DFT results

compound  symmetry  theory  result
Ti3Ni2Ru  #123  r²SCAN  mean Bader basin volume V_Bader of Ti 9.8 Å³; mean Bader basin volume V_Bader of Ni 16.5 Å³; mean Bader basin volume V_Bader of Ru 19.9 Å³
TaIr3Ga2  P4/mmm  r²SCAN  mean Bader basin volume V_Bader of Ta 12.9 Å³; mean Bader basin volume V_Bader of Ir 18.2 Å³; mean Bader basin volume V_Bader of Ga 9.6 Å³
Cu2ZrSe2S  C2/m  r²SCAN  mean Bader basin volume V_Bader of Cu 13.7 Å³; mean Bader basin volume V_Bader of Zr 13.3 Å³; mean Bader basin volume V_Bader of Se 27.8 Å³; mean Bader basin volume V_Bader of S 26.8 Å³
Sc4W2Zn3C3  #15  r²SCAN  mean Bader basin volume V_Bader of Sc 10.8 Å³; mean Bader basin volume V_Bader of W 16.6 Å³; mean Bader basin volume V_Bader of Zn 22.1 Å³; mean Bader basin volume V_Bader of C 13.4 Å³